AgIn₈GaAl₆O₂₄ in P3m1 was studied in r2SCANh, where its formation energy equals -2.3 eV atom⁻¹.
K₃Sr₅Ge₄Ta₄O₂₄ in P6̄m2 was studied in r2SCAN meta-GGA, where its formation energy equals -2.7 eV atom⁻¹.
Within r2SCAN meta-GGA, CsLaCdTe₃ in Cmcm is found to have a formation energy of -1.4 eV atom⁻¹.
Measurements on Na3VO4 (phase not stated) find a formation enthalpy of -1757 kJ/mol. Within r2SCAN meta-GGA, Na₃VO₄ in Pmn2₁ is found to have a formation energy of -2.4 eV atom⁻¹.
As measured, ZnTiO3 (R-3) has a formation enthalpy of -309.1 kcal/mol (298 K). ZnTiO₃ in C2/m was studied in HSE06 hybrid DFT, where its formation energy equals -2.5 eV atom⁻¹.
MgB2C2 in Pbcn was studied in DFT (PBEsol), where its formation energy equals -0.1 eV atom⁻¹.
Ag₂₀Ge₁₀OS₂₀ in P1̄ was studied in HSE06 hybrid DFT, where its formation energy equals -0.3 eV atom⁻¹.
Within r2SCAN meta-GGA, RbGd₂H₂S₂ in P6₃/mmc is found to have a formation energy of -1.5 eV atom⁻¹.